Computed values

formula; space group; method; result
Mn4Rh3Pt; R-3m; DFT-r2SCAN; magnitude of the Mn spin magnetic moment with spin-orbit coupling 3.94 μB
monoclinic Y-Co-Sn compound YCoSn; C2/m; DFT-r2SCAN; magnitude of the Co spin magnetic moment with spin-orbit coupling 0.67 μB
tetragonal manganese iridium aluminum boride (Mn2Ir5AlB2); P4/mbm; DFT-r2SCAN; magnitude of the Mn spin magnetic moment with spin-orbit coupling 4.02 μB
hexagonal cesium manganese telluride (Cs6MnTe4); P6_3mc; r2SCAN+rVV10; "magnitude of the Mn spin magnetic moment with spin-orbit coupling 4.43 μB; net spin moment μ_S from a spin-orbit calculation 5.00 μB per formula unit"
monoclinic sodium strontium mercury fluoride (Na2SrHgF8); P2/m; DFT-r2SCAN; magnitude of the Hg spin magnetic moment with spin-orbit coupling 0.51 μB
tetragonal Mg-Hf-Fe-Rh compound Mg2HfFeRh4; P4/mmm; DFT-r2SCAN; "magnitude of the Fe spin magnetic moment with spin-orbit coupling 3.48 μB; magnitude of the Rh spin magnetic moment with spin-orbit coupling 0.35 μB; net spin moment μ_S from a spin-orbit calculation 4.32 μB per formula unit"
monoclinic barium lanthanum tungsten oxide (Ba2LaWO6); P2_1/c; r2SCAN+U; "magnitude of the W spin magnetic moment with spin-orbit coupling 0.42 μB; net spin moment μ_S from a spin-orbit calculation 0.97 μB per formula unit"
KAuAmSe3; Cmcm; r2SCAN+rVV10; "magnitude of the Au spin magnetic moment with spin-orbit coupling 0.15 μB; magnitude of the Am spin magnetic moment with spin-orbit coupling 5.56 μB; magnitude of the Se spin magnetic moment with spin-orbit coupling 0.18 μB"
MgFe2Pt9; P4/mmm; DFT-r2SCAN; magnitude of the Fe spin magnetic moment with spin-orbit coupling 3.57 μB
monoclinic potassium lanthanum protactinium sulfide (K3La2PaS6); C2/m; r2SCAN+rVV10; magnitude of the Pa spin magnetic moment with spin-orbit coupling 0.98 μB
monoclinic cesium thallium plutonium oxide (Cs3Tl2PuO6); C2/m; r2SCAN+U; magnitude of the Pu spin magnetic moment with spin-orbit coupling 1.13 μB
monoclinic rubidium bismuth neptunium sulfide (Rb3Bi2NpS6); C2/m; r2SCAN+rVV10; magnitude of the Np spin magnetic moment with spin-orbit coupling 3.51 μB
Ba2UO3N; Immm; DFT-r2SCAN; magnitude of the U spin magnetic moment with spin-orbit coupling 0.87 μB
tetragonal Ni-Pt compound NiPt8; I4/mmm; DFT-r2SCAN; magnitude of the Ni spin magnetic moment with spin-orbit coupling 1.13 μB
double perovskite Ca2CoTeO6; -; r2SCAN+U; magnitude of the Co spin magnetic moment with spin-orbit coupling 2.61 μB
rhombohedral Ce4UO8S2; R-3m; r2SCAN+rVV10; "magnitude of the U spin magnetic moment with spin-orbit coupling 0.80 μB; net spin moment μ_S from a spin-orbit calculation 1.86 μB per formula unit"